Simulation summary

crystal & space group & case & functional & remark & result & experiment \\
\hline
BaSrHfTiO6 & No. 47 & - & SevenNet-0+D3(BJ) (machine-learned potential) & - & bulk modulus B 171 GPa & - \\
wurtzite GaAs & P63mc & (10-10) surface, 3.5 Å film & DFT-PBE & - & ionisation energy 5.23 eV & GaAs (phase not stated): ionisation energy 5.47 eV (photothreshold) \\
W2MoCrN4 & P-3m1 & neutral W vacancy, 32-atom cell, from the pure elements & DFT-PBEsol & doubtful & formation energy 0.99 eV & - \\
orthorhombic CaCl2 & No. 58 & (0 1 0) facet, 9.7 Å film & HSE06@PBE & - & ionisation energy 8.79 eV & - \\
PtBi2 & P31m & Pb substituting for Bi (site 3 of 3), 16.7% Pb & WC & - & density of states within about 0.4 eV of the Fermi energy 0.446 states/eV per atom & - \\
Au3Cu & No. 221 & (1 1 1) facet, 4.6 Å film & DFT-r2SCAN & - & mean nearest-neighbour (NN) spacing 2.704 Å; z_max − z_min of the slab's atomic positions 2.493 Å; minimum nearest-neighbour distance 2.704 Å & - \\
Ga2SeS & - & two-dimensional crystal & DFT-PBE & - & unit-cell parameter a 3.731 Å; thickness d from the bottommost to the topmost atom 4.750 Å & - \\
AlBN2 & No. 156 & (11-20) facet, 10.0 Å film & PET-MAD-S 1.6+D3(BJ) (machine-learned potential) & - & γ_surf 1.23 J/m² & - \\